{"compound": "initially unpassivated copper (111) surface with nitrogen adsorbed to an areal density of 6.1 atoms/nm²", "system": "0.66 nm² cell", "method": "r2SCAN+rVV10", "remark": "a rebuilt layer, which a real surface needn't reach", "average Bader charge on added N atoms coordinated to 5 Cu [e]": -1.21, "d(N-Cu), mean for added N bonded to 5 Cu [Å]": 1.958}
{"compound": "initially unpassivated platinum (111) surface with oxygen adsorbed to an areal density of 7.5 atoms/nm²", "system": "0.80 nm² cell", "method": "r2SCAN+rVV10", "remark": "a rebuilt layer, which a real surface needn't reach; r2SCAN+rVV10's magnetism here may be an artefact", "average Bader charge on added O atoms coordinated to 3 Pt [e]": -0.80, "d(O-Pt), mean for added O bonded to 3 Pt [Å]": 2.006}
{"compound": "initially bare rutile TiO2(110), after replacing 0.9 O per nm² by 2 F each", "system": "1.15 nm² cell", "method": "r2SCAN+rVV10", "remark": "a rebuilt layer, which a real surface needn't reach; sensitive to the slab's thickness", "average Bader charge on added F atoms coordinated to 2 Ti [e]": -0.72, "d(F-Ti), mean for added F bonded to 2 Ti [Å]": 1.990}
{"compound": "F-terminated bixbyite In₂O₃(111) (fluorinated, 3.4 bridging F nm⁻²) with an additional 3.4 HF nm⁻² adsorbed", "system": "1.78 nm² cell", "method": "r2SCAN+rVV10", "remark": "a rebuilt layer, which a real surface needn't reach", "average Bader charge on added H atoms coordinated to 1 O [e]": 0.63, "d(H-O), mean for added H bonded to 1 O [Å]": 0.980}